{"formula": "gaseous Os(OH)2", "case": "name: dihydroxoosmium", "xc": "binary-encounter-Bethe (BEB) theory on G0W0 levels//ωB97X-D3(BJ)", "remark": "not checked against measurements; a ground state's spin is unsure", "Maxwellian-averaged ionization rate coefficient at an electron temperature of 2 eV [m³/s]": 5.9e-16, "Maxwellian-averaged ionization rate coefficient at an electron temperature of 3 eV [m³/s]": 3.7e-15, "Maxwellian-averaged ionization rate coefficient at an electron temperature of 5 eV [m³/s]": 1.9e-14, "Maxwellian-averaged ionization rate coefficient at an electron temperature of 10 eV [m³/s]": 8.5e-14}
{"formula": "a-SiO2 with a free-OH surface coverage of 1.4 groups/nm²", "case": "etch step (*O)3Si(OH) + H2O(g) + H2O(g) → (*O)2Si(OH)2 + *OH + H2O(g) (H2O breaking the Si-O back bond, with a second H2O as the proton's relay), reacting Si initially has O nearest neighbors at 1.62, 1.63, 1.65 and 1.66 Å and loses its bond to the one at 1.66 Å, 1.45 nm² cell", "xc": "r²SCAN+rVV10", "remark": "one patch of a glass that a learned potential made; one site of one small amorphous model; the surface is metastable, as it has a lower form", "zero-point vibrational energy (ZPVE) correction to the barrier height from the adsorbed state [eV]": -0.04, "ZPE correction to the transition-state energy relative to the separated reactants [eV]": 0.20, "zero-point energy correction to the co-adsorption energy of the two reactant molecules [eV]": 0.24, "zero-point vibrational energy (ZPVE) correction to the reaction energy, with reactants and products at infinite separation [eV]": 0.13}
{"formula": "TaN", "sg": "No. 189", "case": "vacancy-mediated migration of rhodium, substituting for Ta, as a complex with a vacant Ta site", "xc": "DFT (r2SCAN)", "remark": "this method missed its lab check; may not be converged with the cell's size", "Ea for diffusion at constant cv [eV]": 3.50}
{"formula": "otherwise H-covered 4H-SiC(0001) with bilayer steps", "case": "reaction GeH4(g) → GeH3* + H* (dissociative adsorption) at two neighbouring atoms of a step's edge (bare C and bare C), 2.62 nm² cell", "xc": "rev-vdW-DF2//r²SCAN+rVV10", "remark": "not checked against measurements", "energy of adsorption before reaction, with negative values for bound states [eV]": -0.22, "reaction energy ΔE, separated reactants → product [eV]": -3.68}
{"formula": "c-SrTiO3:Cl (Pm-3m) with Cl_O on 4.17% of O sites, 2.1×10²¹ cm⁻³", "case": "neutral dopants in a periodic supercell, undoped r2SCAN lattice parameters, without SOC", "xc": "DFT (r2SCAN)", "remark": "not checked against measurements; forms that distort the whole host were lower", "host-core-aligned shift of the valence band maximum (VBM) with doping [eV]": -0.065, "spectral weight retained by the valence band edge [%]": 96, "VBM weight on Cl [%]": 3.4, "CBM energy of the doped crystal relative to the pristine CBM, after alignment at the host cores [eV]": 0.060, "band-unfolding weight of the CBM state [%]": 89, "Cl character at the bottom of the conduction band [%]": 1.0}
{"formula": "the gas-phase ligand exchange Sc(Me-amd)Cp2 + AlH3 → ScHCp2 + AlH2(Me-amd)", "case": "Me-amd: N,N'-dimethylacetamidinate", "xc": "collision-limit rate theory on ωB97M-V//ωB97X-D3(BJ)", "remark": "not checked against measurements; no saddle was found, and the real rate may be far lower; one step's saddle wasn't found in DFT; the pair may be trapped as a complex", "log₁₀ of the upper-bound fraction of reactive collisions at 100 °C (infinite-pressure limit)": -0.1, "log₁₀ of the upper-bound fraction of reactive collisions at 200 °C (infinite-pressure limit)": -0.1, "log₁₀ of the upper-bound fraction of reactive collisions at 300 °C (infinite-pressure limit)": -0.1}
{"formula": "SiH2(NHtBu)2 adsorbed on GaN(0001), with NH2 on three in four of the top Ga atoms and NH3 on the rest", "case": "molecular adsorbate, areal density 0.95 nm⁻²", "xc": "r²SCAN+rVV10", "remark": "not checked against measurements; the slab has an unscreened polarization field", "Ead (negative values indicate attraction to the surface) [eV]": -0.78}
{"formula": "TiSi2", "sg": "Cmcm", "case": "interstitial I, most stable site, I takes a site of Si and pushes that atom out, I next to 6 Ti and 9 Si, host Si displaced off the lattice sites", "xc": "DFT (r2SCAN)", "smallest ħω of the three localized I modes in a rigid host lattice [meV]": 18, "second-lowest of the three local vibrational mode energies of I (host atoms fixed) [meV]": 19, "vibrational quantum hν of I in a rigid host (stiffest of three modes) [meV]": 21}